fcc scandium dihydride | DFT-r2SCAN | Θ_D (elastic) 805.6 K